Computed values

Task: estimate the r²SCAN result for an O atom (bonded to 3 Ga; 3.87 Å from the defect) at interstitial H (charge -1; as H on metal; nearest metals Ga at 1.6 Å, Ga at 2.3 Å, Ga at 2.4 Å, Ga at 2.9 Å and In at 3.2 Å) in amorphous InGaO_x (In/Ga = 1/5) (remark: not checked against measurements; a learned potential made the glass; usually not the lowest form at this charge; without the cell's charged background, about 0.2 eV higher per unit of positive charge; with the core hole its sign may differ).
Answer: initial-state oxygen 1s core-electron binding energy minus its mean value in the film without defects -0.17 eV and initial-state O 1s core-level binding energy shift relative to the same atom in the defect-free structure -0.21 eV